First-principles data

Task: estimate the PET-MAD-S 1.6 (machine-learned potential) result for Li2TaNbN2Cl2 (P3m1) (2 + 2 superlattice).
Answer: arithmetic mean of the Voigt and Reuss shear moduli 33.99 GPa and E$_{Hill}$ 87.56 GPa

Task: estimate the GFN1-xTB (tight binding) result for monoclinic ordered Sn$_{0.25}$Si$_{0.375}$Ge$_{0.375}$ (P2$_{1}$) ((2+2) SL).
Answer: arithmetic mean of the Voigt and Reuss shear moduli 28.33 GPa and E$_{Hill}$ 75.43 GPa

Q: What does PET-OMAD-S (machine-learned potential) give for orthorhombic Mo$_{2}$VTaTi$_{2}$ (Pmma) ((2+2) SL)?
A: The arithmetic mean of the Voigt and Reuss shear moduli is 51.70 GPa, the E$_{Hill}$ is 140.9 GPa, the Poisson's ratio (Voigt–Reuss–Hill average) is 0.363, the polycrystalline longitudinal sound velocity is 5.162 km s⁻¹, the transverse wave speed c$_{T}$ in a polycrystalline solid is 2.396 km s⁻¹ and the Debye temperature Θ$_{D}$ from the average sound velocity is 319.0 K.

Task: estimate the PET-MAD-S 1.6 (machine-learned potential) result for monoclinic WMoTa$_{2}$CN (P2/m) ((2+2) SL).
Answer: arithmetic mean of the Voigt and Reuss shear moduli 93.75 GPa, E$_{Hill}$ 252.2 GPa, Poisson's ratio (Voigt–Reuss–Hill average) 0.345, polycrystalline longitudinal sound velocity 5.262 km s⁻¹, transverse wave speed c$_{T}$ in a polycrystalline solid 2.559 km s⁻¹ and Debye temperature Θ$_{D}$ from the average sound velocity 364.9 K

Q: What does PET-MAD-S 1.6 (machine-learned potential) give for hexagonal ordered Ti$_{2}$Al$_{0.5}$In$_{0.5}$N (P$\bar{6}$m2) ((1+1) SL)?
A: The arithmetic mean of the Voigt and Reuss shear moduli is 104.6 GPa, the E$_{Hill}$ is 250.5 GPa, the Γ-point frequency of the computational cell's topmost phonon branch is 581.3 1/cm, the Poisson's ratio (Voigt–Reuss–Hill average) is 0.197, the polycrystalline longitudinal sound velocity is 7.140 km s⁻¹ and the transverse wave speed c$_{T}$ in a polycrystalline solid is 4.386 km s⁻¹.

Task: estimate the MACE-MPA-0 (machine-learned potential) result for WRu2Co (P-6m2).
Answer: arithmetic mean of the Voigt and Reuss shear moduli 108.1 GPa, E$_{Hill}$ 289.4 GPa, second-order elastic constant C$_{11}$ 433.4 GPa, second-order elastic constant C$_{12}$ 206.7 GPa, second-order elastic constant C$_{13}$ 227.1 GPa and second-order elastic constant C$_{33}$ 525.1 GPa

Task: estimate the PET-OMat-S (machine-learned potential) result for monoclinic NiCoGeSi (Pm).
Answer: arithmetic mean of the Voigt and Reuss shear moduli 68.42 GPa, E$_{Hill}$ 179.8 GPa, Γ-point frequency of the computational cell's topmost phonon branch 392.4 1/cm, Poisson's ratio (Voigt–Reuss–Hill average) 0.314, polycrystalline longitudinal sound velocity 5.941 km s⁻¹ and transverse wave speed c$_{T}$ in a polycrystalline solid 3.096 km s⁻¹

Q: What does PBEsol give for SnCsBrCl$_{2}$ perovskite (P4/mmm)?
A: The arithmetic mean of the Voigt and Reuss shear moduli is 10.17 GPa, the E$_{Hill}$ is 26.89 GPa, the second-order elastic constant C$_{11}$ is 58.42 GPa, the second-order elastic constant C$_{12}$ is 10.41 GPa, the second-order elastic constant C$_{13}$ is 8.20 GPa and the second-order elastic constant C$_{33}$ is 55.85 GPa.